Simulation summary

According to r2SCAN, TaInSe2 (P-6m2) has a ρ0λ within the basal plane of 19.84 10⁻¹⁶ Ω m² and a c-axis resistivity–mean free path product of 35.34 10⁻¹⁶ Ω m².
At the r2SCAN level, Sc2PC (R-3m) (on the lattice of Sc2PO) shows a ρ0λ within the basal plane of 9.616 10⁻¹⁶ Ω m² and a c-axis resistivity–mean free path product of 10.88 10⁻¹⁶ Ω m².
At the PBEsol level, Mo2Cu (I4/mmm) (on the lattice of Mo2Al) shows a ρ0λ within the basal plane of 6.802 10⁻¹⁶ Ω m² and a c-axis resistivity–mean free path product of 10.36 10⁻¹⁶ Ω m².
At the r2SCAN level, TiRh2Li (P4/mmm) shows a ρ0λ within the basal plane of 11.30 10⁻¹⁶ Ω m².
At the BEEF-vdW level, Zr2Al (I4/mmm) shows a ρ0λ within the basal plane of 9.262 10⁻¹⁶ Ω m² and a c-axis resistivity–mean free path product of 18.86 10⁻¹⁶ Ω m².
According to PBEsol, TiCo2ZnGe2 (P-3m1) has a ρ0λ within the basal plane of 15.85 10⁻¹⁶ Ω m², a c-axis resistivity–mean free path product of 11.65 10⁻¹⁶ Ω m², a νH of 0.319, a longitudinal wave velocity of the polycrystalline aggregate of 5.540 km/s, a shear sound speed (polycrystalline) of 2.854 km/s and a Debye temperature from elastic constants of 404.1 K.
According to PBEsol, BaMg2AgSi (I4mm) has a ρ0λ within the basal plane of 19.19 10⁻¹⁶ Ω m², a c-axis resistivity–mean free path product of 17.60 10⁻¹⁶ Ω m², a νH of 0.258, a longitudinal wave velocity of the polycrystalline aggregate of 4.424 km/s, a shear sound speed (polycrystalline) of 2.527 km/s and a Debye temperature from elastic constants of 288.3 K.
At the PBEsol level, SrTiPt2Al (I-4m2) shows a ρ0λ within the basal plane of 12.32 10⁻¹⁶ Ω m², a c-axis resistivity–mean free path product of 26.95 10⁻¹⁶ Ω m², a νH of 0.375, a longitudinal wave velocity of the polycrystalline aggregate of 4.009 km/s, a shear sound speed (polycrystalline) of 1.791 km/s and a Debye temperature from elastic constants of 222.4 K.
At the r2SCAN level, TaRu2Ag (I-4m2) shows a ρ0λ within the basal plane of 9.417 10⁻¹⁶ Ω m² and a c-axis resistivity–mean free path product of 13.05 10⁻¹⁶ Ω m².
At the PBEsol level, HfZr2Ag (P4/mmm) shows a ρ0λ within the basal plane of 13.77 10⁻¹⁶ Ω m², a νH of 0.309, a longitudinal wave velocity of the polycrystalline aggregate of 4.345 km/s, a shear sound speed (polycrystalline) of 2.286 km/s and a Debye temperature from elastic constants of 277.4 K.
At the r2SCAN level, Hf2GaC (R-3m) shows a ρ0λ within the basal plane of 13.04 10⁻¹⁶ Ω m², a c-axis resistivity–mean free path product of 40.82 10⁻¹⁶ Ω m² and a structural energy difference relative to the P63/mmc form of 20.17 meV/atom.
According to r2SCAN, RhPt2Zn (P4/mmm) has a ρ0λ within the basal plane of 7.219 10⁻¹⁶ Ω m² and a c-axis resistivity–mean free path product of 7.891 10⁻¹⁶ Ω m².
According to PBEsol, fcc silver (+1.6% uniaxial strain along [111]) has a ρ0λ within the basal plane of 8.380 10⁻¹⁶ Ω m², a c-axis resistivity–mean free path product of 8.494 10⁻¹⁶ Ω m², a strain energy Es of 1.697 meV/atom and a longitudinal stress in uniaxial tension (+) or compression (−) of 2.305 GPa.
At the SOGGA11 level, YAuP2 (I-4m2) (on the lattice of YNiP2) shows a ρ0λ within the basal plane of 25.18 10⁻¹⁶ Ω m² and a c-axis resistivity–mean free path product of 34.14 10⁻¹⁶ Ω m².
According to PBEsol, Sr3MgIn2 (P4/mmm) has a ρ0λ within the basal plane of 15.22 10⁻¹⁶ Ω m², a c-axis resistivity–mean free path product of 19.51 10⁻¹⁶ Ω m², a νH of 0.253, a longitudinal wave velocity of the polycrystalline aggregate of 3.355 km/s, a shear sound speed (polycrystalline) of 1.929 km/s and a Debye temperature from elastic constants of 198.6 K.
According to PBEsol, ZnPtPd2 (P4/mmm) has a ρ0λ within the basal plane of 6.684 10⁻¹⁶ Ω m², a c-axis resistivity–mean free path product of 6.354 10⁻¹⁶ Ω m², a νH of 0.378, a longitudinal wave velocity of the polycrystalline aggregate of 4.486 km/s, a shear sound speed (polycrystalline) of 1.987 km/s and a Debye temperature from elastic constants of 275.0 K.